First-principles data

bare Mo(110), ordered monolayer of the phosphonic acid C18H39O3P (R-PO(OH)2 → RPO3* + H2, R = octadecyl), 4.77 molecules per nm², 1 per cell by BEEF-vdW on rev-vdW-DF2 geometries (remark: not checked against measurements) → average reaction energy per adsorbate (uncoated surface and gas as reference, negative = favourable) -3.89 eV, work function of the surface without the monolayer 4.79 eV
bare α-Al2O3(0001), ordered monolayer of the alcohol C4H10O (R-OH → RO* + H*, R = butyl, H* on a surface anion), 5.11 molecules per nm², 1 per cell by rev-vdW-DF2 (remark: not checked against measurements) → average reaction energy per adsorbate (uncoated surface and gas as reference, negative = favourable) -1.93 eV, monolayer formation energy per unit area from the uncoated surface and the gas (negative if favourable) -9.9 eV/nm²